{"compound": "B3 C1 N2 Na1", "space_group": "Cmcm", "method": "HSE", "ΔEf [eV atom⁻¹]": -0.83}
{"compound": "N5 Ta2 Ti1", "space_group": "Cmcm", "method": "r²SCAN", "compression modulus [GPa]": 229}